Computed values

LDA on r2SCAN+rVV10 geometries run on freestanding (010)-oriented HfO₂ thin film 6 cation layers thick, cut from the ferroelectric orthorhombic Pca2_1 phase, polar axis c, with 2 H2O taken up on each face per 26 Å² cell (remark: not checked against measurements; sensitive to the arrangement of H) finished: magnitude of the vacuum potential step across the slab = 0.00 eV
PBEsol on r2SCAN+rVV10 geometries run on a free-standing (-111) film of 3 cation layers cut from monoclinic (P21/c) Hf0.5Zr0.5O2, Hf and Zr in alternate planes, with 4 H2O taken up on each face per 44 Å² cell (remark: not checked against measurements; some molecules are loosely bound and turn easily; sensitive to the arrangement of H) finished: magnitude of the vacuum potential step across the slab = 0.01 eV
r2SCAN+rVV10 run on T-phase (P42/nmc) ZrO₂ (001) film with 6 layers of metal ions and vacuum on both sides, indexed on a 3.6 × 3.6 × 5.2 Å cell, with 1 H2O taken up on each face per 26 Å² cell (remark: not checked against measurements; the film left that phase as it relaxed, and what it became depends on the search; sensitive to the arrangement of H) finished: magnitude of the vacuum potential step across the slab = 0.00 eV